NiAl (nickel monoaluminide), (110) surface slab, roughly 8 Å in thickness, outermost Al sites occupied by Fe | vdW-DF | density of electronic states g(E) within roughly 0.2 eV on either side of the Fermi level: 0.890 states/eV per atom | spin polarization near the Fermi level: -46.28 % | highest spin moment of any atom: 2.977 Bohr magnetons
trigonal VTeSe (P3m1), two-dimensional crystal, 1-layer | PBE+D3(BJ) (remark: doubtful) | density of electronic states g(E) within roughly 0.2 eV on either side of the Fermi level: 0.484 states/eV per atom | spin polarization near the Fermi level: -11.49 %
tetragonal Fe$_{2}$CoNi (110) surface (P4/mmm), 5.1 Å thick layer | DFT-LDA | density of electronic states g(E) within roughly 0.2 eV on either side of the Fermi level: 1.414 states/eV per atom | spin polarization near the Fermi level: -21.64 % | highest spin moment of any atom: 2.614 Bohr magnetons
orthorhombic HfTaNbC$_{3}$ (010) surface (Imm2), 6.7 Å thick layer | r²SCAN | density of electronic states g(E) within roughly 0.2 eV on either side of the Fermi level: 0.261 states/eV per atom
rhombohedral PtAg$_{3}$Cu$_{4}$ (11$\bar{2}$0) surface (R3m), 4.1 Å thick layer | r²SCAN (remark: doubtful) | density of electronic states g(E) within roughly 0.2 eV on either side of the Fermi level: 0.398 states/eV per atom
cubic PtNiSi (110) surface (F$\bar{4}$3m), 9.7 Å thick layer | GGA-PBEsol | density of electronic states g(E) within roughly 0.2 eV on either side of the Fermi level: 0.420 states/eV per atom
TiMo (Cmmm), (100) surface, 6.3 Å film | GGA-PBE | density of electronic states g(E) within roughly 0.2 eV on either side of the Fermi level: 1.540 states/eV per atom
Ta$_{2}$NbN$_{3}$, (10$\bar{1}$0) surface slab, approximately 9 Å thick, indexed in the ordered unit cell, with C on the outermost N sites | GGA-PBEsol | density of electronic states g(E) within roughly 0.2 eV on either side of the Fermi level: 0.425 states/eV per atom
orthorhombic WIrO$_{4}$ (010) surface (Cmmm), 13.4 Å thick layer | GGA-PBEsol | density of electronic states g(E) within roughly 0.2 eV on either side of the Fermi level: 0.354 states/eV per atom
AuCd, (11$\bar{2}$0) surface slab, roughly 8 Å in thickness, outermost Cd sites occupied by Li | GGA-PBEsol (remark: doubtful) | density of electronic states g(E) within roughly 0.2 eV on either side of the Fermi level: 0.353 states/eV per atom
orthorhombic HfMoSi (100) surface (Pnma), 10.4 Å thick layer | GGA-PBE | density of electronic states g(E) within roughly 0.2 eV on either side of the Fermi level: 0.649 states/eV per atom
cubic LiMg$_{2}$Ag (110) surface (Fm$\bar{3}$m), 4.7 Å thick layer | r²SCAN+rVV10 | density of electronic states g(E) within roughly 0.2 eV on either side of the Fermi level: 0.548 states/eV per atom
W (wolfram), (110) surface plane, 6.7 Å thick layer | WC | density of electronic states g(E) within roughly 0.2 eV on either side of the Fermi level: 0.898 states/eV per atom
hexagonal TaV$_{2}$Nb$_{3}$N$_{6}$ (10$\bar{1}$0) surface (P$\bar{6}$2m), 4.3 Å thick layer | MS2 | density of electronic states g(E) within roughly 0.2 eV on either side of the Fermi level: 0.789 states/eV per atom
monoclinic YCI (C2/m), two-dimensional crystal, 2-layer-thick film | PBE+D3(BJ) | density of electronic states g(E) within roughly 0.2 eV on either side of the Fermi level: 0.284 states/eV per atom
orthorhombic Ca$_{2}$GaSb (010) surface (Amm2), 9.2 Å thick layer | PBE+D4 | density of electronic states g(E) within roughly 0.2 eV on either side of the Fermi level: 0.662 states/eV per atom
monoclinic HfZrSe$_{2}$Te$_{2}$ (P2/m) | LDA (VWN) | density of electronic states g(E) within roughly 0.2 eV on either side of the Fermi level: 0.228 states/eV per atom
FeB-type TiSi (Pnma), (100) surface, 9.7 Å film | rVV10 | density of electronic states g(E) within roughly 0.2 eV on either side of the Fermi level: 0.582 states/eV per atom
monoclinic Nb$_{5}$Se$_{2}$S$_{2}$ (001) surface (C2/m), 13.8 Å thick layer | GGA-PBEsol | density of electronic states g(E) within roughly 0.2 eV on either side of the Fermi level: 0.609 states/eV per atom
Ta6Mo (C2/m) | RPBE | density of electronic states g(E) within roughly 0.2 eV on either side of the Fermi level: 1.077 states/eV per atom
orthorhombic CoNiGeSi (010) surface (Pmc2$_{1}$), 11.8 Å thick layer | r²SCAN | density of electronic states g(E) within roughly 0.2 eV on either side of the Fermi level: 0.352 states/eV per atom
niccolite (nickel monoarsenide) | GGA-PBEsol | density of electronic states g(E) within roughly 0.2 eV on either side of the Fermi level: 0.604 states/eV per atom
FeNiB$_{2}$, (010) surface slab, approximately 7 Å thick, indexed in the ordered unit cell, with Co on the outermost Fe sites | r²SCAN | density of electronic states g(E) within roughly 0.2 eV on either side of the Fermi level: 0.442 states/eV per atom | spin polarization near the Fermi level: -16.77 % | highest spin moment of any atom: 1.481 Bohr magnetons
Cu2Sb, (001) film, about 12 Å thick, with As for the outermost Sb | optB88-vdW | density of electronic states g(E) within roughly 0.2 eV on either side of the Fermi level: 0.437 states/eV per atom